Crystal & Case & Functional & Remark & Result \\
\hline
Cu3Au(111) on LaOBr(001) (matlockite structure) & - & r²SCAN+rVV10 & this method failed a lab check: a work of adhesion's change between two substrates & work of separation 0.40 J m⁻²; adhesion energy W_ad (capped at twice the metal's surface energy) 0.40 J m⁻²; contact angle (CA) 139 ° \\
Ru(0001) [P6₃/mmc] on Nb₂O₅(100) [C2/c] & - & r²SCAN+rVV10 & - & closest atomic contact across the interface 2.03 angstrom; interface dipole barrier -0.14 eV \\
Pt₂B(0001) [P6₃/mmc] on ScPt₃(111) [Pm3̄m] & - & r²SCAN+rVV10 & - & work of separation 3.84 J m⁻²; closest atomic contact across the interface 2.86 angstrom; Φ(Pt₂B) − Φ(ScPt₃) 0.40 eV \\
YRh₅ deposited on c-BN(001) & - & r²SCAN with HSE06 band edges & this method failed its lab check & n-type Schottky barrier height 3.90 eV; p-type Schottky barrier height 1.88 eV \\
SnO₂(100) [P4₂/mnm] on CuBr(110) [F4̄3m] & - & r²SCAN+rVV10 & - & work of separation 0.48 J m⁻²; closest atomic contact across the interface 1.93 angstrom; interface dipole barrier 1.03 eV \\
β-Al0.25In0.25Ga1.5O3/β-In0.25Ga1.75O3 on β-Ga2O3(010) & - & a dielectric-dependent hybrid with spin–orbit coupling & - & CBO (β-In₀.₂₅Ga₁.₇₅O₃ relative to β-Al₀.₂₅In₀.₂₅Ga₁.₅O₃) -0.217 eV; calculated band gap E_g of β-Al₀.₂₅In₀.₂₅Ga₁.₅O₃ 5.016 eV; calculated band gap E_g of β-In₀.₂₅Ga₁.₇₅O₃ 4.846 eV \\
SrF₂(111)/Ta(110) interface & - & r²SCAN+rVV10 & this method failed a lab check: a work of adhesion's change between two substrates & work of separation 0.60 J m⁻²; adhesion energy W_ad (capped at twice the metal's surface energy) 0.60 J m⁻²; contact angle (CA) 142 ° \\
Fm-3m Co2MnSi(110) on F-43m GaN(110) & - & r²SCAN+rVV10 with HSE06 band edges & this method failed a lab check: a barrier's change between two metals on one substrate & n-type Schottky barrier height 1.06 eV; p-type Schottky barrier height 1.94 eV \\
crystalline Hf₃TaN₄ deposited on amorphous HfO₂ & - & DFT-r2SCAN & a learned potential made the glass; this method failed its lab check & EWF 4.354 eV \\
AuGa2 on InP(110) & - & DFT-r2SCAN & - & γ_int 0.64 J m⁻² \\
Lu3Si5 on InP(110) & - & DFT-r2SCAN & - & γ_int -0.09 J m⁻² \\
InSe(0001) [R3m] with a SrY₂O₄(001) [Pnma] overlayer & - & r²SCAN+rVV10 with HSE06 band edges & - & VBO (SrY₂O₄ relative to InSe) -0.72 eV; CBO (SrY₂O₄ relative to InSe) 3.45 eV \\
Nb3Sn on O-terminated diamond(001) & - & DFT-r2SCAN & - & γ_int -4.01 J m⁻² \\
Nb₃Sb deposited on α-Ga₂O₃(112̄0) & - & r²SCAN with HSE06 band edges & this method failed its lab check & n-type Schottky barrier height 0.43 eV; p-type Schottky barrier height 4.19 eV \\
N_Si substitutional defect at the Si(001)/C49-TiSi₂(010) interface & 1.69×10¹⁴ per cm² & DFT-HSE06 & another sort of site lies lower; the contact is strongly strained; an idealized interface; the same calculation in r2SCAN failed its lab check & segregation energy relative to bulk silicon -2.49 eV; E_interface − E_bulk(C49-TiSi₂) of the dopant -2.64 eV; energy change on moving the impurity from the interior of Si to the interior of C49-TiSi₂ 0.15 eV \\
largely disordered Hf₃Pt deposited on amorphous ZrO₂, with 2 O/nm² at the interface & - & r²SCAN with HSE06 band edges & a learned potential made the glass; doubtful & p-type Schottky barrier height 4.303 eV \\